First-principles data

polar orthorhombic (Pca21) HfO2 with Gd on 12.5% of the cation sites and compensating vacancies on 3.12% of the O sites, (001) film at -2% biaxial strain, one quasi-random Hf28Gd4O62 cell, uniform polarization reversal with oxygen crossing the cation planes, through Pbcm / DFT-PBEsol (remark: the same calculation in r2SCAN+rVV10 missed its lab check; real films switch at far lower fields) / intrinsic switching field from the maximum slope of the energy path, forward 21.7 MV/cm / intrinsic Ec from the steepest slope of the path (backward) 16.4 MV/cm
amorphous InGaZnO4 quenched at 270 K/ps, O atom (bonded to 2 In, 1 Ga and 1 Zn; to 2 In and 1 Ga without the defect; 3.73 Å from the defect) at an O vacancy with one H 4.0 Å away (charge +1; as H on metal; the missing O was bonded to 1 In and 2 Zn; the metals nearest to the vacant site are Zn at 1.8 Å, In at 2.2 Å, Zn at 2.3 Å, In at 2.8 Å and Ga at 3.1 Å) / HSE06 on r²SCAN geometries (remark: such values missed their lab check; a learned potential made the glass; includes a lasting rearrangement of the glass) / ¹⁷O QCC (C_Q) 5.41 MHz
clean InP(110), F atom (bonded to In of the surface) of reacted NF3 (split into N (on In and P), 2 × F (on P) and F (on In)), adsorbed at an areal density of 0.68/nm² / r²SCAN on r²SCAN+rVV10 geometries (remark: other products may be lower) / F Bader charge (ground state) -0.74 e / Q_Bader of F (final state, incl. core-hole charge) 0.00 e / Bader electrons gained by the adsorbate upon core-hole creation (overestimates the charge transfer) 0.25
wurtzite AlN in P63mc, Y-for-Al substitution paired with a Li-for-Al substitution, charge -1, spin 1/2, about Cs symmetry, nucleus: Y with 5 N at 2.15 to 2.70 Å, part of the defect, 2.16 Å from the atom with the most spin / DD-PBE0 on HSE06 geometries / atomic spin population (Voronoi partitioning) 0.021 electrons
a-In–Ga–Zn–O with cation ratio In:Ga:Zn = 10:1:1, Zn atom (bonded to 4 O at 1.92 to 2.03 Å), defect-free, melt-quenched sample 5 / HSE06 on r²SCAN geometries (remark: such values missed their lab check; a learned potential made the glass) / ⁶⁷Zn NQCC (C_Q) 19.4 MHz
Mg/Al(111) (single adatom, B step, triangular microfacet) / RPBE / total-energy difference, adatom at the base of the step minus adatom on the terrace -0.571 eV
cubic Ni1 Si2 in Fm-3m, Cd-for-Ni substitution / RPBE on r²SCAN geometries (remark: not checked against measurements) / solution energy of Cd relative to bulk Cd and bulk Ni 4.62 eV
a single In adatom at a B step (with a triangular microfacet) of Pt(111) / transition-state theory on PBEsol (remark: the same calculation in r2SCAN+rVV10 missed its lab check on barriers; the prefactor is assumed, and may be tenfold off) / exchange rate per path for step descent at 25 °C 0.014 s⁻¹ / exchange rate per path for step descent at 100 °C 9.2 s⁻¹ / exchange rate per path for step descent at 250 °C 15000 s⁻¹ / exchange rate per path for step descent at 400 °C 890000 s⁻¹